crystal & symmetry & case & theory & remark & result \\
\hline
VLa$_3$O$_6$ & Cmc2$_1$ & - & r²SCAN+U & - & incompressibility 120 GPa \\
Ta$_2$Mg$_5$CaO$_2$N$_6$ & Pm & - & r2SCAN & - & static dielectric constant ε$_0$ 29.6 \\
AlNaTe$_2$ & C2/c & - & r2SCAN & - & computed band-gap energy 2.14 eV \\
TaCu$_2$AgTe$_4$ & P$\bar{4}$2m & temperature: 600, bands: hse06, carriers: holes, doping: 19 & perturbation theory (r²SCAN) & - & ion-clamped dielectric constant passed to AMSET 8.1 \\
Al$_4$SiO$_8$ & F$\bar{4}$3m & - & DD-r²SCANH & - & excess of the smallest direct bandgap over the fundamental bandgap at the DD-r2SCANH level 0.00 eV \\
LiCa2Pd3 & R-3m & (11-23) surface & r2SCAN & - & vacuum work function 3.25 eV \\
SnGa$_2$LiSb & P$\bar{4}$m2 & - & r2SCAN & - & computed band-gap energy 0.00 eV \\
Pt2AgCd & I4/mmm & - & r2SCAN & - & formation energy -0.22 eV atom⁻¹ \\
Cu$_5$Cs$_3$O$_4$ & P2$_1$/c & - & r²SCAN+U & - & a-axis lattice thermal conductivity κ$_{lat}$ at 300 K (r2SCAN+U, phonon BTE) 0.62 W/m·K; lattice thermal conductivity along the b axis at 300 K (BTE, r2SCAN+U) 0.54 W/m·K; c-axis lattice thermal conductivity at 300 K from the Boltzmann transport equation with r2SCAN+U 0.49 W/m·K; largest principal value of the r2SCAN+U BTE lattice thermal conductivity tensor at 300 K 0.62 W/m·K; phonon mean free path at 50% cumulative lattice thermal conductivity at 300 K (BTE, r2SCAN+U) 13.1 nm; r2SCAN+U BTE mean phonon thermal conductivity at 300 K neglecting phonon-isotope scattering 0.55 W/m·K \\
β-V$_2$O$_5$ & P2$_1$/m & - & r²SCAN+rVV10 & - & energy barrier for interlayer sliding 14.11 meV/Å²; sliding energy barrier (higher value if there are two interlayer gaps) 14.11 meV/Å² \\
TiNaO$_2$ & Pmmn & - & r2SCAN & - & magnetic moment 0.00 μ_B/atom \\
Ga$_4$SbSi$_3$P$_3$N$_{12}$ & P$\bar{4}$3n & (2 1 0) face & r2SCAN & may be polar & surface energy per unit area 2.22 J m⁻² \\